First-principles data

strontium orthoborate (R-3c, rhombohedral) by an optimally tuned hybrid (PBE-based, with a spin-orbit correction) → offset of the lowest direct gap above the band gap, calculated with the optimally tuned hybrid 0.03 eV
Mg4HgS5 (R3m) by an optimally tuned hybrid (PBE-based, with a spin-orbit correction) → offset of the lowest direct gap above the band gap, calculated with the optimally tuned hybrid 0.00 eV
chalcopyrite zinc germanium phosphide (I-42d, tetragonal) by an optimally tuned hybrid (PBE-based, with a spin-orbit correction) → offset of the lowest direct gap above the band gap, calculated with the optimally tuned hybrid 0.16 eV
Zn4O3Se (I-42m, tetragonal) by an optimally tuned hybrid (PBE-based, with a spin-orbit correction) → offset of the lowest direct gap above the band gap, calculated with the optimally tuned hybrid 0.00 eV
Ca3Ga2N4 (C2/c) by an optimally tuned hybrid (PBE-based, with a spin-orbit correction) → offset of the lowest direct gap above the band gap, calculated with the optimally tuned hybrid 0.00 eV
Cu2AlBS4 (I-4, tetragonal) by an optimally tuned hybrid (PBE-based, with a spin-orbit correction) → offset of the lowest direct gap above the band gap, calculated with the optimally tuned hybrid 0.00 eV
T2-MgAl2C2 by an optimally tuned hybrid (PBE-based) → offset of the lowest direct gap above the band gap, calculated with the optimally tuned hybrid 1.32 eV, tuned short-range exact-exchange admixture 19.8 %, WF spread Ω for the orbital used to tune the hybrid 2.31 Å²
K3Cd2SbO6 (C2/m, monoclinic) by an optimally tuned hybrid (PBE-based, with a spin-orbit correction) → offset of the lowest direct gap above the band gap, calculated with the optimally tuned hybrid 0.18 eV
SrSbF5 (Pbcm, orthorhombic) by an optimally tuned hybrid (PBE-based, with a spin-orbit correction) → offset of the lowest direct gap above the band gap, calculated with the optimally tuned hybrid 0.19 eV
LaAgO2 (R-3m) by an optimally tuned hybrid (PBE-based, with a spin-orbit correction) → offset of the lowest direct gap above the band gap, calculated with the optimally tuned hybrid 0.00 eV
AgIn5S8 (F-43m) by an optimally tuned hybrid (PBE-based, with a spin-orbit correction) → offset of the lowest direct gap above the band gap, calculated with the optimally tuned hybrid 0.05 eV
stannite-type copper zinc germanium sulfide by an optimally tuned hybrid (PBE-based, with a spin-orbit correction) → offset of the lowest direct gap above the band gap, calculated with the optimally tuned hybrid 0.00 eV
La2GaN3 (C2/c, monoclinic) by an optimally tuned hybrid (PBE-based, with a spin-orbit correction) → offset of the lowest direct gap above the band gap, calculated with the optimally tuned hybrid 0.12 eV
orthorhombic Ag8SiS6 by an optimally tuned hybrid (PBE-based, with a spin-orbit correction) → offset of the lowest direct gap above the band gap, calculated with the optimally tuned hybrid 0.00 eV
Ag2AlBSe4 (I-4, tetragonal) by an optimally tuned hybrid (PBE-based, with a spin-orbit correction) → offset of the lowest direct gap above the band gap, calculated with the optimally tuned hybrid 0.00 eV
Ba3Y4O9 (R32) by an optimally tuned hybrid (PBE-based, with a spin-orbit correction) → offset of the lowest direct gap above the band gap, calculated with the optimally tuned hybrid 0.00 eV
Cd2SnSiP4 (I-4, tetragonal) by an optimally tuned hybrid (PBE-based, with a spin-orbit correction) → offset of the lowest direct gap above the band gap, calculated with the optimally tuned hybrid 0.00 eV
Cu3TaTe2S2 (Cmm2, orthorhombic) by an optimally tuned hybrid (PBE-based, with a spin-orbit correction) → offset of the lowest direct gap above the band gap, calculated with the optimally tuned hybrid 0.65 eV
K3Ag9Sb4S12 (I-4, tetragonal) by an optimally tuned hybrid (PBE-based, with a spin-orbit correction) → offset of the lowest direct gap above the band gap, calculated with the optimally tuned hybrid 0.08 eV
La4Ti3O12 (R-3, rhombohedral) by an optimally tuned hybrid (PBE-based, with a spin-orbit correction) → offset of the lowest direct gap above the band gap, calculated with the optimally tuned hybrid 0.00 eV
chalcopyrite copper aluminum diselenide (I-42d, tetragonal) by an optimally tuned hybrid (PBE-based, with a spin-orbit correction) → offset of the lowest direct gap above the band gap, calculated with the optimally tuned hybrid 0.00 eV
chalcopyrite BeSnP2 by an optimally tuned hybrid (PBE-based, with a spin-orbit correction) → offset of the lowest direct gap above the band gap, calculated with the optimally tuned hybrid 0.13 eV
K2NiF4-type strontium orthotitanate by an optimally tuned hybrid (PBE-based, with a spin-orbit correction) → offset of the lowest direct gap above the band gap, calculated with the optimally tuned hybrid 0.15 eV
Mg2ZnAs2 (P3m1) by an optimally tuned hybrid (PBE-based, with a spin-orbit correction) → offset of the lowest direct gap above the band gap, calculated with the optimally tuned hybrid 0.29 eV